First-principles data

CHI⁺ formation from gaseous CHI2⁺ by neutral loss of I / ωB97M-V//ωB97X-D3(BJ) (remark: not checked against measurements) / dissociation energy at 0 K 3.22 eV
gas-phase dissociation AlBr3(py)⁺ → AlBr3⁺ + pyridine, py: pyridine / ωB97M-V//ωB97X-D3(BJ) (remark: not checked against measurements) / dissociation energy at 0 K 3.11 eV
gas-phase dissociation GaMe2(acac)⁺ → GaMe2 + acac⁺ (rearranged), acac: acetylacetonato / ωB97M-V//ωB97X-D3(BJ) (remark: not checked against measurements) / dissociation energy at 0 K 4.76 eV
the gas-phase dissociation Cu(allyl)⁻ (rearranged) → Cu + allyl⁻ / ωB97M-V//ωB97X-D3(BJ) (remark: not checked against measurements) / dissociation energy at 0 K 1.89 eV
the gas-phase dissociation SeOCl⁻ → SeCl + O⁻ / ωB97M-V//ωB97X-D3(BJ) (remark: not checked against measurements; a ground state's spin is unsure) / dissociation energy at 0 K 4.50 eV
H⁺ elimination from PH2(OH)⁺ in vacuum to yield PH(OH) / ωB97M-V//ωB97X-D3(BJ) (remark: not checked against measurements) / dissociation energy at 0 K 7.53 eV
gas-phase dissociation InHEt⁺ → InH + C2H5⁺ / ωB97M-V//ωB97X-D3(BJ) (remark: not checked against measurements) / dissociation energy at 0 K 2.79 eV
gas-phase dissociation Zr(NHMe)(OMe)3⁺ → Zr(OMe)3 + NHMe⁺ (rearranged) / ωB97M-V//ωB97X-D3(BJ) (remark: not checked against measurements) / dissociation energy at 0 K 2.29 eV